Compound  Space group  System  Theory  Remark  Result
aqueous cleavage of the Sn-O bond of Sn(OH)3-OZn(OH)(H2O)2 (a cluster model of an oxide of In, Ga, Zn or Sn, such as IGZO or ITO) by F⁻  -  explicit solvation by 3 further H2O, 1 mol dm⁻³ etchant, mechanism in which the metal first coordinates the new ligand  r²SCAN-D4/SMD//B3LYP-D4  this method missed its lab check; the change with temperature is unreliable; the metal has fewer neighbors than in many solids, so may react far more easily than its film; the metal may hold too few waters; ωB97M-V's barriers on metals are below measured ones; forms with a further bridge, which can be much lower, were left out  log₁₀(k_TST/s⁻¹) per bond (80 °C, [etchant] = 1 M) 4.6
gaseous NbF3Cl2  -  name: dichlorotrifluoroniobium  binary-encounter-Bethe (BEB) theory on Hartree-Fock orbitals with an ωB97M-V threshold  not checked against measurements; Hartree-Fock's electronic state may differ from DFT's  peak value of the total electron ionisation cross-section Q_ion 11.4 Å²; position of the maximum in the electron ionisation cross-section 94 eV
InP  P63mc, No. 186  inclusion of four cubically stacked layers on (0001), for the pair of interfaces, repeat distance 55 Å  HSE06 on r²SCAN geometries  not checked against measurements  theoretical band gap of the perfect crystal 1.416 eV
H-terminated Ge(100)-(2×1) with one H per dimer atom  -  reaction Ge-H* + Hf(NEtMe)4 → Ge-Hf(NEtMe)3* + HNEtMe (ligand exchange on a hydrogen-ended surface), cell cross-section 1.28 nm² parallel to the surface  r²SCAN+rVV10  -  TS distance between the H and N atoms that become bonded 1.47 angstrom; TS distance between the Hf and Ge atoms that become bonded 4.51 angstrom; TS bond length of the Ge–H bond that is cleaved 1.74 angstrom; TS bond length of the Hf–N bond that is cleaved 2.15 angstrom; lower-bound estimate of the transition structure's imaginary frequency 711 cm⁻¹
amorphous In-Ga-Zn-O (In:Ga:Zn = 1:1:2)  -  In atom (bonded to 5 O; 3.11 Å from the defect) at an O vacancy (charge 0; the missing O was bonded to 2 Ga and 1 Zn; nearest metals Ga at 1.4 Å, Ga at 1.4 Å, Zn at 2.1 Å, In at 3.1 Å and Zn at 3.2 Å)  HSE06 on r²SCAN geometries  such values missed their lab check, which had only other elements; a learned potential made the glass  C_Q (e²qQ/h) of ¹¹⁵In -324 MHz
gas-phase reaction WF3(OH)3 → WF3(OH)2 + OH  -  -  ωB97M-V//PBE0-D3(BJ)  not checked against measurements  BDE at 298 K 349.8 kJ mol⁻¹; ΔG (298 K, 1 bar) 299 kJ mol⁻¹; ΔG (500 K, 1 bar) 265 kJ mol⁻¹; ΔG (700 K, 1 bar) 231 kJ mol⁻¹
amorphous In-Ga-Zn-O (In:Ga:Zn = 4:2:3)  -  O atom (neighbours Ga at 1.92 Å (which has 4 O), Zn at 1.94 Å (4 O), Ga at 1.98 Å (5 O), In at 2.63 Å (5 O); 3.35 Å from the defect) at an O vacancy (charge 0; the missing O was bonded to 2 In and 1 Ga; nearest metals Ga at 1.4 Å, In at 1.8 Å, In at 2.3 Å, Zn at 2.7 Å and Zn at 3.4 Å)  r²SCAN ΔSCF  not checked against measurements; a learned potential made the glass  O 1s chemical shift in binding energy, referenced to the average of all O sites in the defect-free film -0.12 eV
the reaction Al(N(CH3)2)(acac)* → Al(N(CH3)2)* + acac* on Al/Rh-terminated RhAl(110)  -  acac: acetylacetonate  rev-vdW-DF2  this method puts whole depositions too far uphill  ΔEr (each adsorbed species calculated separately) 1.17 eV
1,3-dimethylimidazol-2-ylidene adsorbed on hydroxylated anatase TiO2(001), with 4.7 terminal OH per nm²  -  adsorbed without dissociation, 0.78/nm²  r²SCAN+rVV10  the real surface's reconstruction is left out; at best metastable, as a reacted form is lower in r2SCAN+rVV10  surface deformation energy 0.98 eV; adsorbate distortion energy 0.10 eV; adsorbate-slab interaction energy, excluding deformation energies -2.61 eV; ΔEc,nl on adsorption (nonlocal dispersion term) -0.43 eV
ZrGe2  Cmcm, No. 63  relaxed using the r2SCAN functional, c the shortest axis and b the longest  HSE06 hybrid DFT  -  G/A (ballistic) across (001) 0.363 ×10¹⁵ S/m²; G/A (ballistic) across (100) 0.341 ×10¹⁵ S/m²; G/A (ballistic) across (010) 0.166 ×10¹⁵ S/m²; G/A (ballistic) across (110) 0.334 ×10¹⁵ S/m²; G/A (ballistic) across (101) 0.337 ×10¹⁵ S/m²; G/A (ballistic) across (011) 0.356 ×10¹⁵ S/m²
B-doped layered hexagonal GaN (4.17% of cation sites, layers held flat)  -  wz (0001) in-plane lattice, ε∥ = -1%, 1 SQS, Ga46B2N48  r²SCAN+rVV10  -  V per cation 22.17 Å³; c/a 1.687; (σxx + σyy)/2 with z along the plane normal, tensile positive -21.8 GPa
SiO2/4H-SiC structure (polar faces) after nitridation  -  O vacancy (charge 0; 3.0 Å into the amorphous SiO2 from the interface at the Si face (0001) of 4H-SiC; nearest its centre are Si at 1.4 Å, Si at 1.5 Å and O at 1.9 Å) in a stack  PBEsol on HSE06 geometries  atoms' shifts narrowly missed their lab check; one small model of the interface  initial-state O 1s XPS shift produced by the defect at a single atomic site 3.0 Å from its center 0.10 eV; initial-state O 1s XPS shift produced by the defect at a single atomic site 3.1 Å from its center 0.02 eV; initial-state Si 2p XPS shift produced by the defect at a single atomic site 3.1 Å from its center 0.12 eV; initial-state Si 2p XPS shift produced by the defect at a single atomic site 3.2 Å from its center 0.03 eV
CCCC(ads) → 2 C2(ads) on NbSi2(10-12) with Si termination  -  -  harmonic transition-state theory on RPBE//rev-vdW-DF2  -  log10 of the forward rate coefficient in s⁻¹ at 200 °C -0.8; log10 of the forward rate coefficient in s⁻¹ at 300 °C 1.8; log10 of the forward rate coefficient in s⁻¹ at 400 °C 3.5; log10 of the reverse reaction rate per site in s⁻¹ at unit coverages and 300 °C 7.9
Sn3PdSr  I4mm, No. 107  r2SCAN-relaxed structure  LAK  -  Fermi velocity averaged over the Fermi surface 8.59 ×10⁵ m/s
decomposition of surface-bound SiH3F to surface-bound SiH3 and fluorine adatom on Mo(110)  -  -  harmonic transition-state theory on RPBE//rev-vdW-DF2  it probably has a faster way to split  log10 of the forward rate coefficient in s⁻¹ at 200 °C -2.8; log10 of the forward rate coefficient in s⁻¹ at 300 °C -0.1; log10 of the forward rate coefficient in s⁻¹ at 400 °C 1.8; log10 of the reverse reaction rate per site in s⁻¹ at unit coverages and 300 °C 2.0; reactive sticking coefficient at 300 °C (log10) -0.4
clean C54-TiSi2(001) slab  -  surface Si atom (bonded to 3 Si and 4 Ti, and to O of the adsorbate; level with the adsorbate-free surface's top heavy atom) beside intact adsorbed EtCOOH, at a coverage of 0.64/nm²  r²SCAN ΔSCF on r²SCAN+rVV10 geometries  its lab check passed, but had no case like this; the thin slab distorts; the surface is metastable, as it has a lower form; a bond of the surface opens  EB(Si 2p3/2) (EF = 0, calibrated to one experimental line) 99.81 eV; Si 2p3/2 binding energy shift relative to the substrate peak 0.84 eV; Si 2p3/2 initial-state shift vs. the substrate line 0.80 eV; screening component of the substrate-referenced silicon 2p3/2 binding-energy shift 0.04 eV